First-principles data

Sr5BaO6 (space group C2/m)
functional: HLE17
remark: doubtful
electron effective mass: 0.59 m_e

Sr2CaTe3 (space group P-3m1, no. 164)
functional: SOGGA
electron effective mass: 0.32 m_e

KRbLi2ZrTe4 (space group P2, no. 3)
functional: DFT (r2SCAN)
electron effective mass: 1.09 m_e

KIBr2 (space group P63/mmc, no. 194)
functional: HISS
electron effective mass: 0.65 m_e

BaInGeH (space group P3m1, no. 156)
functional: vdW-DF-C09
electron effective mass: 0.11 m_e

Li2MgHfSe4 (space group P2/m, no. 10)
functional: WC
remark: doubtful
electron effective mass: 0.38 m_e

ordered RbMg0.5Cd0.5As (space group P-4m2, no. 115)
functional: DFT (r2SCAN)
electron effective mass: 0.13 m_e

LiCu2VSe3S (space group Cm, no. 8)
functional: mBJ
remark: doubtful
electron effective mass: 3.59 m_e

MgLa2HfO6 (space group R3, no. 146)
functional: DFT (r2SCAN)
remark: doubtful
electron effective mass: 2.55 m_e

Ba2Lu2Ag2SeS5 (space group Cm)
functional: r2SCAN+SOC
electron effective mass: 0.45 m_e

calcium disulfide (space group I4/mcm, no. 140)
functional: TPSS
electron effective mass: 0.55 m_e

LiYS2 (space group P-3m1, no. 164)
functional: DFT (PBEsol)
electron effective mass: 0.56 m_e

PbZn3STe3 (space group R3m, no. 160)
functional: HLE17
electron effective mass: 0.74 m_e

In5GaAsP3Sb2 (space group P1, no. 1)
functional: DFT (r2SCAN)
remark: doubtful: the gap is so narrow that the bands may be inverted
electron effective mass: 0.03 m_e

ZnTlAlSe2STe (space group P1, no. 1)
functional: DFT (PBEsol)
electron effective mass: 0.11 m_e

BaBeGeO4 (space group Cm, no. 8)
functional: MGGAC
electron effective mass: 0.49 m_e

BaGaTaO5 (space group C2/c, no. 15)
functional: r2SCAN+D3(BJ)
electron effective mass: 0.72 m_e

CaSb2S3O (space group Cm, no. 8)
functional: hybrid DFT (HSE06)
electron effective mass: 0.45 m_e

SiTiN2O (space group I4mm)
functional: DFT (r2SCAN)
remark: doubtful
electron effective mass: 1.03 m_e

CsBaSrO6I (space group R3)
functional: DFT (r2SCAN)
electron effective mass: 0.60 m_e

Na3CuAgAuC6 (space group Cm, no. 8)
functional: DFT (r2SCAN)
electron effective mass: 0.32 m_e

ZnAlSbTe (space group R3m, no. 160)
functional: DFT (PBEsol)
electron effective mass: 0.11 m_e

Sr2BN2Cl (space group R-3m, no. 166)
functional: DFT (PBEsol)
electron effective mass: 0.41 m_e

RaCaPd2O6 (space group P3m1, no. 156)
functional: hybrid DFT (HSE06)
electron effective mass: 2.47 m_e

ordered Mg0.25Cd0.75Te0.5S0.25Se0.25 (space group Pm, no. 6)
functional: DFT-LDA
electron effective mass: 0.10 m_e

LiHfRhSn (space group F-43m)
functional: hybrid DFT (HSE06)
remark: doubtful
electron effective mass: 2.08 m_e

Tl2AgBiCl6 (space group Fm-3m, no. 225)
functional: DFT (r2SCAN)
electron effective mass: 0.39 m_e

Lu3InC6N12 (space group R3)
functional: r2SCAN+SOC
remark: doubtful
electron effective mass: 1.92 m_e

BaSr2SiO5 (space group Fmmm, no. 69)
functional: optB88-vdW
remark: doubtful
electron effective mass: 0.43 m_e

Ba4SeTe3 (space group Pmmm)
functional: hybrid DFT (HSE06)
remark: doubtful
electron effective mass: 0.38 m_e

Ba2AgSb (space group R3m, no. 160)
functional: DFT (r2SCAN)
electron effective mass: 0.43 m_e

ordered Sb2Te0.5Se2.5 (space group Cm, no. 8)
functional: r2SCAN+D3(BJ)
remark: doubtful: the gap is so narrow that the bands may be inverted
electron effective mass: 0.38 m_e